{"compound": "β-Si3N4(0001) with 6.0 surface NH2 and 6.0 surface NH species per square nanometre", "system": "reaction N-H* + N-Hf(NH2)3* → (N)2Hf(NH2)2* + NH3 (condensation; following N-H* + HfCl4 → N-HfCl3* + HCl and then N-HfCl3* + NH3 → N-HfCl2(NH2)* + HCl and then N-HfCl2(NH2)* + NH3 → N-HfCl(NH2)2* + HCl and then N-HfCl(NH2)2* + NH3 → N-Hf(NH2)3* + HCl; the grafted Hf is bonded to one N and two NH2 of the surface), cell cross-section 1.50 nm² parallel to the surface", "method": "transition-state theory on RPBE//r²SCAN+rVV10", "remark": "not checked against measurements", "common logarithm of the reaction rate constant over the barrier (s⁻¹) at T = 100 °C": 10.6, "common logarithm of the reaction rate constant over the barrier (s⁻¹) at T = 200 °C": 11.1, "common logarithm of the reaction rate constant over the barrier (s⁻¹) at T = 300 °C": 11.4, "common logarithm of the reaction rate constant over the barrier (s⁻¹) at T = 400 °C": 11.6}
{"compound": "strained Si0.75Ge0.25(001)-(2×1):H, lattice-matched in plane to Si (−1.0%), with the reaction site excluded from the H coverage", "system": "reaction Ge2H6(g) → GeH3* + GeH3* (dissociative adsorption; GeH3 goes to the Ge atom and GeH3 to the Si atom) at the two atoms of one dimer (bare Si and bare Ge), cell cross-section 2.36 nm² parallel to the surface", "method": "transition-state theory on HSE06-D3(BJ)//r²SCAN+rVV10", "remark": "r2SCAN+rVV10 missed its lab check on barriers; one random arrangement of the alloy", "log10 of the surface reaction rate constant in s⁻¹, starting from the adsorbed state, at 800 °C": 8.8, "log10 of the surface reaction rate constant in s⁻¹, starting from the adsorbed state, at 1000 °C": 9.4}
{"compound": "clean Si(001)-2×1", "system": "reaction H2S(g) → SH* + H* (dissociative adsorption) at the two atoms of one dimer (bare Si and bare Si), 2.36 nm² cell", "method": "transition-state theory on r²SCAN+rVV10", "remark": "this method missed its lab check on barriers", "log10 of the surface reaction rate constant in s⁻¹, starting from the adsorbed state, at 400 °C": 11.5, "log10 of the surface reaction rate constant in s⁻¹, starting from the adsorbed state, at 600 °C": 11.7, "log10 of the surface reaction rate constant in s⁻¹, starting from the adsorbed state, at 800 °C": 11.9, "log10 of the surface reaction rate constant in s⁻¹, starting from the adsorbed state, at 1000 °C": 12.0}
{"compound": "otherwise clean Si(001)-2×1, with one Sn atom just under the site", "system": "reaction H* + H* → H2(g) (recombinative desorption) at the two atoms of one dimer (Si-H and Si-H), 2.36 nm² cell", "method": "transition-state theory on RPBE//r²SCAN+rVV10", "remark": "r2SCAN+rVV10 missed its lab check on barriers", "common logarithm of the reaction rate constant over the barrier (s⁻¹) at T = 400 °C": -3.5, "common logarithm of the reaction rate constant over the barrier (s⁻¹) at T = 600 °C": 0.4, "common logarithm of the reaction rate constant over the barrier (s⁻¹) at T = 800 °C": 2.9, "common logarithm of the reaction rate constant over the barrier (s⁻¹) at T = 1000 °C": 4.6}
{"compound": "clean aluminum (111) surface", "system": "reaction SiMe3* → SiMe2* + Me* (further dissociation; following SiMe3(NMe2) → SiMe3* + NMe2*; the grafted Si is bonded to one Al of the surface), cell cross-section 1.10 nm² parallel to the surface", "method": "transition-state theory on rev-vdW-DF2//r²SCAN+rVV10", "remark": "not checked against measurements", "common logarithm of the rate constant in s⁻¹ for going from the path's initial state over the barrier at 100 °C": -2.7, "common logarithm of the rate constant in s⁻¹ for going from the path's initial state over the barrier at 200 °C": 0.5, "common logarithm of the rate constant in s⁻¹ for going from the path's initial state over the barrier at 300 °C": 2.7, "common logarithm of the rate constant in s⁻¹ for going from the path's initial state over the barrier at 400 °C": 4.2}
{"compound": "clean Si(001)-2×1 with one P atom at the nearest top-layer site of the same type, not bonded to the site", "system": "reaction AsH3(g) → AsH2* + H* (dissociative adsorption) at the two atoms of one dimer (bare Si and bare Si), cell cross-section 2.36 nm² parallel to the surface", "method": "transition-state theory on r²SCAN+rVV10", "remark": "this method missed its lab check on barriers; the adsorbed state is at another site", "log10 of the surface reaction rate constant in s⁻¹, starting from the adsorbed state, at 400 °C": 8.2, "log10 of the surface reaction rate constant in s⁻¹, starting from the adsorbed state, at 600 °C": 9.2, "log10 of the surface reaction rate constant in s⁻¹, starting from the adsorbed state, at 800 °C": 9.9, "log10 of the surface reaction rate constant in s⁻¹, starting from the adsorbed state, at 1000 °C": 10.3}
{"compound": "amorphous SiO2 with 4.1 OH/nm²", "system": "reaction O-H* + (O)2AlCl* → (O)3Al* + HCl (later ligand exchange; following O-H* + AlCl3 → O-AlCl2* + HCl and then O-H* + O-AlCl2* → (O)2AlCl* + HCl; the grafted Al is bonded to two O and one OH of the surface), cell cross-section 1.45 nm² parallel to the surface", "method": "transition-state theory on ωB97M-V//r²SCAN+rVV10 with a CCSD(T) cluster correction", "remark": "r2SCAN+rVV10 missed its lab check on barriers; one patch of a glass that a learned potential made; the products lie above the transition state", "common logarithm of the reaction rate constant over the barrier (s⁻¹) at T = 100 °C": 0.1, "common logarithm of the reaction rate constant over the barrier (s⁻¹) at T = 200 °C": 2.8, "common logarithm of the reaction rate constant over the barrier (s⁻¹) at T = 300 °C": 4.6, "common logarithm of the reaction rate constant over the barrier (s⁻¹) at T = 400 °C": 5.9}
{"compound": "amorphous Ta2O5 with 4.7 OH/nm²", "system": "reaction O-H* + TaCl5 → O-TaCl4* + HCl (first ligand exchange), cell cross-section 1.27 nm² parallel to the surface", "method": "transition-state theory on HSE06-D3(BJ)//r²SCAN+rVV10", "remark": "r2SCAN+rVV10 missed its lab check on barriers; one patch of a glass that a learned potential made; other bonds change too; the products lie above the transition state", "log10 of the surface reaction rate constant in s⁻¹, starting from the adsorbed state, at 100 °C": 7.9, "log10 of the surface reaction rate constant in s⁻¹, starting from the adsorbed state, at 200 °C": 9.1, "log10 of the surface reaction rate constant in s⁻¹, starting from the adsorbed state, at 300 °C": 9.9, "log10 of the surface reaction rate constant in s⁻¹, starting from the adsorbed state, at 400 °C": 10.5}